First-principles data

r2SCAN+rVV10 gives a freestanding (112)-oriented tetragonal HfO₂ (P42/nmc) thin film with a thickness of 8 cation layers (planes indexed using lattice constants 3.6, 3.6, 5.2 Å, after adsorption of 1 NH₃ on each face of the 36 Å² cell) (remark: not checked against measurements; it may have no barrier to the lower form; sensitive to the arrangement of H; only metastable) a mean bond length of NH₂ with 1 nearest-neighbour cation at the face of lower vacuum energy of 2.03 Å, an avg. Bader charge of 1-fold cation-coordinated NH₂ on the slab face with lower E_vac of -0.57 e, an average M–O_3c bond length at the lower-vacuum-level surface of 2.08 Å, an average net charge from Bader partitioning for oxygen bonded to 3 cations at the surface with the lower vacuum energy level of -1.31 e, a mean bond length of OH with 1 nearest-neighbour cation at the face of lower vacuum energy of 1.96 Å and an avg. Bader charge of 1-fold cation-coordinated OH on the slab face with lower E_vac of -0.65 e.